First-principles data

transition-state theory on optB88-vdW//r2SCAN+rVV10 run on amorphous Si3N4 with 4.3 NH2 and 4.3 NH per nm², Mo(CO)6 adsorbed on a full inhibitor layer of trichloro(propyl)silane (bound by Si(nPr)Cl3 + H* → SiC3H7Cl2* + HCl; 2.6 per nm²), less one molecule per cell,, 1.16 nm² cell, gas at 10 Pa (remark: not checked against measurements; one patch of a glass that a learned potential made; the slab has a lower form; with estimated vibrations) finished: base-10 logarithm of the equilibrium fractional coverage of the intact adsorbate at 250 °C, without reactions = -6.9
scalar-relativistic Hartree-Fock run on pair of neutral Ti and W atoms in vacuum, lowest electronic state found, relative to the separate atoms (remark: not checked against measurements) finished: interaction energy at a separation of 0.3 Å = 9131.7 eV, interaction energy at a separation of 0.35 Å = 6092.0 eV, interaction energy at a separation of 0.4 Å = 4160.0 eV, interaction energy at a separation of 0.45 Å = 2902.3 eV, interaction energy at a separation of 0.5 Å = 2077.9 eV, interaction energy at a separation of 0.6 Å = 1136.9 eV
r2SCAN run on S substituting for Al at the Σ5 (310)[001] symmetric tilt grain boundary in CsCl-type RuAl, most stable site, one solute atom per 0.84 nm² finished: shortest S-Ru distance from the solute = 2.30 Å, shortest S-Al distance from the solute = 2.57 Å, Bader charge of the S solute = -0.88 e, Voronoi polyhedral volume of the S solute atom = 13.9 Å^3
PBE0-D3(BJ) run on gas-phase reaction SiH3(Me-amd) → SiH3 + Me-amd, Me-amd: N,N'-dimethylacetamidinato (remark: not checked against measurements) finished: bond dissociation enthalpy, ΔH_298 = 365.5 kJ/mol, reaction entropy ΔSr (298 K, 1 bar) = 169 J/(mol K)
transition-state theory on rev-vdW-DF2//r2SCAN+rVV10 run on amorphous HfO2 with 6.7 OH per nm², reaction ZrCp(NMe2)3 → Zr(C5H5)(NMe2)2* + NMe2* (ZrCp(NMe2)3 = (cyclopentadienyl)tris(dimethylamido)zirconium), 1.19 nm² cell, gas at 10 Pa (remark: this method missed its lab check on sticking probabilities; a lower path may exist; includes a rearrangement of the surface; one patch of a glass that a learned potential made; the product can fall back, so it assumes a further step that takes 1 s; the saddle may be that of another motion; with estimated vibrations) finished: base-10 logarithm of the per-site net rate in s⁻¹ at 150 °C, assuming no competing reactions = -17.8, base-10 logarithm of the per-site net rate in s⁻¹ at 250 °C, assuming no competing reactions = -18.0, base-10 logarithm of the per-site net rate in s⁻¹ at 350 °C, assuming no competing reactions = -18.0, base-10 logarithm of the per-site net rate in s⁻¹ at 450 °C, assuming no competing reactions = -18.1
scalar-relativistic LDA run on pair of neutral Na and Kr atoms in vacuum, lowest electronic state found, head-on collision, by centre-of-mass energy (remark: not checked against measurements) finished: distance of closest approach r0 at E = 1000 eV = 0.466 Å, distance of closest approach r0 at E = 3000 eV = 0.3055 Å
HSE06 run on bixbyite In2O3 (Ia-3), Gd on In's site, on the 24d site with 6 O neighbours at a mean 2.19 Å (remark: this charge state isn't settled) finished: dNN(Gd–O) at q = +2 = 2.23 Å, Gd off-site displacement, q = +2 = 0.20 Å, dNN(Gd–O) at q = 0 = 2.23 Å, Gd off-site displacement, q = 0 = 0.01 Å
r2SCAN run on Σ67 (972)[-111] symmetric tilt grain boundary in bcc W (remark: not checked against measurements) finished: separation energy = 4.88 J m-2